| Crystal | Symmetry | Case | Theory | Remark | Result |
|---|---|---|---|---|---|
| Co2Ge | Pnma | -1.5% uniaxial strain along [100] | DFT-PBE | - | distance from Co to its farthest first-shell neighbor 2.757 Å; mean strain normal to the load axis 0.379 % |
| MgZn2O3 | P6_3mc | - | DFT-PBEsol | doubtful: it includes the strain energy of another functional's geometry | formation enthalpy -1.87 eV/atom |
| CaTiMoO6 | P312 | - | PET-MAD-S 1.6 (machine-learned potential) | - | volume 12.6 Å3/atom |
| TiNbGe2Si2 | C2 | +1% uniaxial strain along [100] | PET-MAD-S 1.6 (machine-learned potential) | - | volume 15.2 Å3/atom |
| ordered In0.75Ga0.25As | R3m | - | PET-OMat-S (machine-learned potential) | without LO-TO splitting | ω_max(Γ) 234 cm-1 |
| Al5BN3P3 | Cm | at 12 GPa | DFT-PBEsol | - | volume 12.0 Å3/atom |
| BaCaTi2O6 | P4/mmm | +1.5% biaxial strain in the (001) plane, other dimensions held | PET-MAD-S 1.6+D3(BJ) (machine-learned potential) | - | lowest optical phonon frequency at Γ (imaginary shown as negative) -189.6 cm-1 |
| CoPt3Si8 | Cmmm | +3% uniaxial strain along [001] | MACE-MPA-0 (machine-learned potential) | - | strain energy 3.935 meV/atom; uniaxial normal stress (compression negative) 2.760 GPa |